DFT results

[rev-vdW-DF2] solid Sm(C4H14NSi2)3(thf)2 (C4H14NSi2 has SMILES C[SiH](C)[N-][SiH](C)C), molecular solid crystallizing in P21/c, primitive cell containing 4 formula units: density = 1.319 g/cc, lattice parameter along the unique axis = 16.266 angstrom
[PBEsol] cubic iridium (Ir) in Fm3̄m, random substitution of iridium by iodine, concentration of 2.9 per 100 host sites: density = 22.1 g/cc, volumetric strain with respect to the ideal crystal with an equal number of sites (error bar of at least 0.5 percentage points) = 1.6 %
[rev-vdW-DF2] solid Cu3(C9H15N2)3 (C9H15N2 has SMILES CC(C)c1cc(C(C)C)[n-]n1), molecular solid crystallizing in P21/c, primitive cell containing 4 formula units: density = 1.419 g/cc, lattice parameter along the unique axis = 13.243 angstrom
[PBEsol] cubic purple plague (AuAl₂) in Fm3̄m, antisite mixing between the sublattices, long-range order parameter S = 0.00, with 1 fully ordered and 0 fully disordered (remark: the lattice partly rebuilt itself on relaxing; a cell changed shape, which a film might not allow; not fully relaxed): density = 7.69 g/cc, volumetric strain with respect to the ideal crystal with an equal number of sites (error bar of at least 0.5 percentage points) = 0.4 %
[r²SCAN+rVV10] Y,F-codoped polar orthorhombic Hf₀.₅Zr₀.₅O₂ (Pca2₁) with Y on 3.12% of cation sites and F on 1.56% of anion sites, σ = 0, single SQS configuration, Zr₁₆Hf₁₅YO₆₃F: density = 8.087 g/cc, effective frequency of the polar phonons = 307 cm⁻¹
[rev-vdW-DF2] solid Cr(C11H12O)(CO)3 (C11H12O has SMILES C=C(C)C1Cc2ccccc2O1), molecular lattice, space group P43212, primitive-cell Z = 8: density = 1.558 g/cc, lattice constant a = 8.295 Å, lattice constant c = 36.723 Å
[r²SCAN+rVV10] scandium and tungsten co-doped HfO₂, monoclinic P21/c polymorph, 12.5% and 6.25% of cation sites respectively, σ = 0, single SQS configuration, Hf₂₆Sc₄W₂O₆₄: density = 9.510 g/cc, effective frequency of the polar phonons = 342 cm⁻¹
[r²SCAN+rVV10] P21/c-phase ZrO₂ with 6.25% of cation sites La, 6.25% of cation sites Sc and 3.12% of O sites vacant to compensate charge, σ = 0, single SQS configuration, Zr₂₈La₂Sc₂O₆₂: density = 5.727 g/cc, effective frequency of the polar phonons = 328 cm⁻¹
[PBEsol] cubic tungsten (W) in Im3̄m, random substitution of tungsten by tantalum, concentration of 25.0 per 100 host sites: density = 19.1 g/cc, volumetric strain with respect to the ideal crystal with an equal number of sites (error bar of at least 0.5 percentage points) = 2.7 %
[r²SCAN+rVV10] charge-compensated Eu-doped tetragonal ZrO₂ (P42/nmc) with Eu on 6.25% of cation sites and vacancies on 1.56% of O sites, σ = 0, single SQS configuration, Zr₃₀Eu₂O₆₃: density = 6.206 g/cc, effective frequency of the polar phonons = 223 cm⁻¹
[PBEsol] Ru in P63/mmc, randomly placed Ge atoms on Ru sites, 3.1 per 100 lattice sites: density = 12.5 g/cc, volumetric strain with respect to the ideal crystal with an equal number of sites (error bar of at least 0.5 percentage points) = 0.2 %
[r²SCAN+rVV10] tetragonal (P42/nmc) Hf0.5Zr0.5O2 with La on 12.5% of the cation sites, Ti on 6.25% of the cation sites and compensating vacancies on 3.12% of the O sites, stress-free, one quasi-random Hf13Zr13La4Ti2O62 cell (remark: the tetragonal cell is distorted, and is tetragonal only on average): density = 7.763 g/cc, effective frequency of the polar phonons = 268 cm⁻¹
[rev-vdW-DF2] solid CuGa2(C5H10O2)2(tBu)4 (C5H10O2 has SMILES CC(C)(C[O-])C[O-]), molecular crystal, P1̄, Z = 3 (primitive cell), ordered model of the disordered structure: density = 1.333 g/cc
[rev-vdW-DF2] solid Ta(C5H15N2Si)2Cl3 (C5H15N2Si has SMILES CN(C)[N-][Si](C)(C)C), molecular solid crystallizing in P21/c, primitive cell containing 8 formula units: density = 1.781 g/cc, lattice parameter along the unique axis = 10.299 angstrom
[rev-vdW-DF2] solid Pt(cod)(Me)Br, molecular crystal, space group P212121, 4 formula units per primitive cell: density = 2.740 g/cc, minimum cell length = 6.940 angstrom, lattice constant along the cell axis of intermediate length = 10.958 angstrom, longest lattice parameter = 12.694 angstrom, lowest optical phonon frequency at Γ = 21 cm⁻¹